According to r2SCAN+rVV10, a shorted capacitor of polar (Pca21) Hf0.5Zr0.5O2 (001) between VO2-ended SrVO3(001) electrodes (8 cation planes thick, ordered alloy, cubic perovskite SrVO3 strained to fit the film, abrupt single-domain model, polarization counted from cubic fluorite, planes counted from the interface that the polarization points away from) (remark: not checked against measurements; the electrode is strained by up to 6.8%; an electrode reconstructed) has a polar cation–anion off-centring along the film normal in cation layer 2 of 0.27 Å, a polar cation–anion off-centring along the film normal in cation layer 3 of 0.30 Å, a polar cation–anion off-centring along the film normal in cation layer 4 of 0.30 Å, a polar cation–anion off-centring along the film normal in cation layer 5 of 0.30 Å, a polar cation–anion off-centring along the film normal in cation layer 6 of 0.31 Å and a polar cation–anion off-centring along the film normal in cation layer 7 of 0.34 Å.
At the r2SCAN+rVV10 level, a shorted capacitor of polar (Pca21) Hf0.5Zr0.5O2 (001) on Ti-ended TiN(111) and under W(110) (8 cation planes thick, ordered alloy, rock-salt TiN and bcc W strained to fit the film, abrupt single-domain model, polarization counted from cubic fluorite, polarized toward the top interface, planes counted from the interface that the polarization points away from) (remark: not checked against measurements) shows a polar cation–anion off-centring along the film normal in cation layer 2 of 0.31 Å, a polar cation–anion off-centring along the film normal in cation layer 3 of 0.32 Å, a polar cation–anion off-centring along the film normal in cation layer 4 of 0.33 Å, a polar cation–anion off-centring along the film normal in cation layer 5 of 0.33 Å, a polar cation–anion off-centring along the film normal in cation layer 6 of 0.34 Å and a polar cation–anion off-centring along the film normal in cation layer 7 of 0.34 Å.
At the r2SCAN+rVV10 level, a zero-bias MIM junction of FE Hf0.5Zr0.5O2(001) (Pca2_1) with Mo(110) on both sides (8 cation planes thick, ordered alloy, bcc Mo strained to fit the film, abrupt single-domain model, polarization counted from cubic fluorite, polarized from bottom to top, with one O vacancy between cation planes 3 and 4 from the bottom, on a site that is threefold in the bulk, one per 79 Å², neutral cell, planes counted from the interface that the polarization points away from) (remark: not checked against measurements; the defect is spread over several sites) shows a polar cation–anion off-centring along the film normal in cation layer 2 of 0.12 Å, a polar cation–anion off-centring along the film normal in cation layer 3 of 0.18 Å, a polar cation–anion off-centring along the film normal in cation layer 4 of 0.31 Å, a polar cation–anion off-centring along the film normal in cation layer 5 of 0.32 Å, a polar cation–anion off-centring along the film normal in cation layer 6 of 0.33 Å and a polar cation–anion off-centring along the film normal in cation layer 7 of 0.33 Å.
According to r2SCAN+rVV10, a zero-bias MIM junction of FE Hf0.5Zr0.5O2(001) (Pca2_1) with W(110) on both sides (8 cation planes thick, ordered alloy, bcc W strained to fit the film, abrupt single-domain model, polarization counted from cubic fluorite, with La in place of all the outermost cations and 1/2 O removed for each outermost cation at its top interface, polarized away from the top interface, planes counted from the interface that the polarization points away from) (remark: not checked against measurements) has a polar cation–anion off-centring along the film normal in cation layer 2 of 0.40 Å, a polar cation–anion off-centring along the film normal in cation layer 3 of 0.29 Å, a polar cation–anion off-centring along the film normal in cation layer 4 of 0.29 Å, a polar cation–anion off-centring along the film normal in cation layer 5 of 0.29 Å, a polar cation–anion off-centring along the film normal in cation layer 6 of 0.29 Å and a polar cation–anion off-centring along the film normal in cation layer 7 of 0.29 Å.
At the r2SCAN+rVV10 level, a zero-bias MIM junction of FE HfO2(001) (Pca2_1) with Pt(111) on both sides (8 cation planes thick, fcc Pt strained to fit the film, abrupt single-domain model, polarization counted from cubic fluorite, planes counted from the interface that the polarization points away from) (remark: not checked against measurements; the electrode is strained by up to 6.2%; an electrode reconstructed) shows a polar cation–anion off-centring along the film normal in cation layer 2 of 0.30 Å, a polar cation–anion off-centring along the film normal in cation layer 3 of 0.31 Å, a polar cation–anion off-centring along the film normal in cation layer 4 of 0.31 Å, a polar cation–anion off-centring along the film normal in cation layer 5 of 0.31 Å, a polar cation–anion off-centring along the film normal in cation layer 6 of 0.32 Å and a polar cation–anion off-centring along the film normal in cation layer 7 of 0.34 Å.
At the r2SCAN+rVV10 level, a short-circuited CoSi2(001)/Hf0.5Zr0.5O2(001)/CoSi2(001) capacitor with a ferroelectric Pca2_1 film and Si-terminated electrodes (4 cation planes thick, ordered alloy, fluorite-type CoSi2 strained to fit the film, abrupt single-domain model, polarization counted from cubic fluorite, planes counted from the interface that the polarization points away from) (remark: not checked against measurements; the electrode is strained by up to 5.1%) shows a polar cation–anion off-centring along the film normal in cation layer 2 of 0.29 Å and a polar cation–anion off-centring along the film normal in cation layer 3 of 0.28 Å.
At the r2SCAN+rVV10 level, a zero-bias MIM junction of FE HfO2(001) (Pca2_1) with Nb(110) on both sides (8 cation planes thick, bcc Nb strained to fit the film, abrupt single-domain model, polarization counted from cubic fluorite, planes counted from the interface that the polarization points away from) (remark: not checked against measurements) shows a polar cation–anion off-centring along the film normal in cation layer 2 of 0.29 Å, a polar cation–anion off-centring along the film normal in cation layer 3 of 0.30 Å, a polar cation–anion off-centring along the film normal in cation layer 4 of 0.30 Å, a polar cation–anion off-centring along the film normal in cation layer 5 of 0.31 Å, a polar cation–anion off-centring along the film normal in cation layer 6 of 0.31 Å and a polar cation–anion off-centring along the film normal in cation layer 7 of 0.33 Å.
At the r2SCAN+rVV10 level, the short-circuited TiN(111)/Pca2_1-Hf0.5Zr0.5O2(001)/TiN(111) heterostructure with each electrode terminated by its Ti plane (8 cation planes thick, ordered alloy, rock-salt TiN strained to fit the film, abrupt single-domain model, polarization counted from cubic fluorite, polarized from bottom to top, with one O vacancy between cation planes 7 and 8 from the bottom, on a site that is fourfold in the bulk, one per 79 Å², neutral cell, planes counted from the interface that the polarization points away from) (remark: not checked against measurements; the film became distorted at an interface) shows a polar cation–anion off-centring along the film normal in cation layer 2 of 0.26 Å, a polar cation–anion off-centring along the film normal in cation layer 3 of 0.27 Å, a polar cation–anion off-centring along the film normal in cation layer 4 of 0.27 Å, a polar cation–anion off-centring along the film normal in cation layer 5 of 0.27 Å, a polar cation–anion off-centring along the film normal in cation layer 6 of 0.27 Å and a polar cation–anion off-centring along the film normal in cation layer 7 of 0.18 Å.
According to r2SCAN+rVV10, a zero-bias (short-circuit) FE-HfO2(001) (Pca2_1) capacitor with two VO2-terminated SrVO3(001) contacts (8 cation planes thick, cubic perovskite SrVO3 strained to fit the film, abrupt single-domain model, polarization counted from cubic fluorite, planes counted from the interface that the polarization points away from) (remark: not checked against measurements; the electrode is strained by up to 7.2%; an electrode reconstructed) has a polar cation–anion off-centring along the film normal in cation layer 2 of 0.31 Å, a polar cation–anion off-centring along the film normal in cation layer 3 of 0.32 Å, a polar cation–anion off-centring along the film normal in cation layer 4 of 0.32 Å, a polar cation–anion off-centring along the film normal in cation layer 5 of 0.32 Å, a polar cation–anion off-centring along the film normal in cation layer 6 of 0.33 Å and a polar cation–anion off-centring along the film normal in cation layer 7 of 0.35 Å.
According to r2SCAN+rVV10, a zero-bias MIM junction of FE ZrO2(001) (Pca2_1) with Ru(0001) on both sides (8 cation planes thick, hcp Ru strained to fit the film, abrupt single-domain model, polarization counted from cubic fluorite, planes counted from the interface that the polarization points away from) (remark: not checked against measurements; the electrode is strained by up to 5.5%) has a polar cation–anion off-centring along the film normal in cation layer 2 of 0.30 Å, a polar cation–anion off-centring along the film normal in cation layer 3 of 0.31 Å, a polar cation–anion off-centring along the film normal in cation layer 4 of 0.31 Å, a polar cation–anion off-centring along the film normal in cation layer 5 of 0.32 Å, a polar cation–anion off-centring along the film normal in cation layer 6 of 0.32 Å and a polar cation–anion off-centring along the film normal in cation layer 7 of 0.34 Å.
At the r2SCAN+rVV10 level, a Pca2_1-phase Hf0.5Zr0.5O2(001) slab between two TaN(001) contacts held at the same potential (8 cation planes thick, ordered alloy, rock-salt TaN strained to fit the film, abrupt single-domain model, polarization counted from cubic fluorite, planes counted from the interface that the polarization points away from) (remark: not checked against measurements; the electrode is strained by up to 6.9%) shows a polar cation–anion off-centring along the film normal in cation layer 2 of 0.39 Å, a polar cation–anion off-centring along the film normal in cation layer 3 of 0.27 Å, a polar cation–anion off-centring along the film normal in cation layer 4 of 0.27 Å, a polar cation–anion off-centring along the film normal in cation layer 5 of 0.27 Å, a polar cation–anion off-centring along the film normal in cation layer 6 of 0.26 Å and a polar cation–anion off-centring along the film normal in cation layer 7 of 0.26 Å.
At the r2SCAN+rVV10 level, a shorted capacitor of polar (Pca21) Hf0.5Zr0.5O2 (001) between Ru(0001) electrodes (8 cation planes thick, ordered alloy, hcp Ru strained to fit the film, abrupt single-domain model, polarization counted from cubic fluorite, polarized from bottom to top, with one O vacancy in the outermost layer at the bottom interface, one per 79 Å², neutral cell, planes counted from the interface that the polarization points away from) (remark: not checked against measurements; the electrode is strained by up to 5.9%) shows a polar cation–anion off-centring along the film normal in cation layer 2 of 0.32 Å, a polar cation–anion off-centring along the film normal in cation layer 3 of 0.32 Å, a polar cation–anion off-centring along the film normal in cation layer 4 of 0.32 Å, a polar cation–anion off-centring along the film normal in cation layer 5 of 0.33 Å, a polar cation–anion off-centring along the film normal in cation layer 6 of 0.33 Å and a polar cation–anion off-centring along the film normal in cation layer 7 of 0.35 Å.
At the r2SCAN+rVV10 level, a wurtzite-phase Al0.67Sc0.33N(0001) layer between two platinum (111) contacts held at the same potential (8 cation planes thick, ordered alloy with zigzag chains of the rarer cation, fcc Pt strained to fit the film, abrupt single-domain model, with 1/3 N removed and 1/3 O added for each outermost cation at its top interface, polarized away from the top interface, planes counted from the interface that the polarization points away from) (remark: not checked against measurements) shows a polar cation–anion off-centring along the film normal in cation layer 2 of 0.52 Å, a polar cation–anion off-centring along the film normal in cation layer 3 of 0.52 Å, a polar cation–anion off-centring along the film normal in cation layer 4 of 0.51 Å, a polar cation–anion off-centring along the film normal in cation layer 5 of 0.51 Å, a polar cation–anion off-centring along the film normal in cation layer 6 of 0.51 Å and a polar cation–anion off-centring along the film normal in cation layer 7 of 0.51 Å.